Computed values

According to LAK on r²SCAN geometries, an O atom (bonded to 2 In and 2 Zn; 3.93 Å from the defect) at interstitial H (charge +1; as a hydroxyl; nearest metals Zn at 2.5 Å, In at 2.6 Å, In at 2.6 Å, In at 2.7 Å and Ga at 2.9 Å) in amorphous InGaZnO4 of low density (5.53 g/cm³) (remark: such values missed their lab check; a learned potential made the glass) has a ¹⁷O QCC (C_Q) of -1.68 MHz.